Formula, Symmetry, Case, Theory, Remark, "S LVM energy (lowest of 3 modes, fixed host) [meV]", ħω_2 of S in the frozen host (ω1 ≤ ω2 ≤ ω3) [meV], Highest vibrational mode energy ħω of S (host atoms fixed) [meV]
Ni3Al, Pm-3m, "S trapped at a vacancy of Al, S next to 12 Ni", r2SCAN meta-GGA, "run without spin, though r2SCAN would give the crystal moments", 21, 21, 23